gas-phase dissociative ionization e⁻ + La(NH2)(OiPr)2 → La(NH2)(OiPr)⁺ + OiPr + 2 e⁻; r2SCAN-D4//ωB97X-D3(BJ) (remark: not checked against measurements); minimum energy thermochemically required for the reaction at 0 K 9.23 eV
densified SiO2 glass, reaction Si-O + NH3 → Si-NH2 + H-O of one molecule with one Si-O bond, typical-bond average, N = 3; PBE0-D3(BJ) on r2SCAN+rVV10 geometries (remark: barely checked against measurements; the glass is a bond-switching model; probably about 0.2 eV too low, to judge by coupled cluster on molecules; at some sites the attacked bond doesn't fully break; at some sites a higher saddle may lie on the way); TS energy (relative to the isolated molecule and bare glass) 2.44 eV